Simulation summary

When the tetragonal Ca$_4$PtAu(101) surface (P4/mmm, #123) (t$_{film}$ = 12.1 Å) is calculated with HSE06, the work function Φ is 2.79 eV.

When substitutional silicon on the antimony site (site 1 of 3) in rhombohedral Sn$_2$BiSb$_3$Te$_8$ (R3m, #160) (16.7% Si doping) is calculated with rVV10, the calculated HOMO-LUMO gap is 0.000 eV.

We ran PBEsol on substitutional magnesium on the aluminum site (next to 4 P) in rhombohedral InAl$_3$P$_3$Sb (R3m, #160) (1 out of 12) (remark: doubtful: the moment doesn't fit the electron count, so bands are partly filled on this k-mesh) and found that its calculated widest gap in the density of states around E$_F$ is 0.464 eV and its calculated HOMO-LUMO gap is 0.000 eV.

We ran PBEsol on the (11-20) surface of Ta3Ru4Al (R-3m) (6.6 Å film) and found that its calculated band-gap energy is 0.00 eV.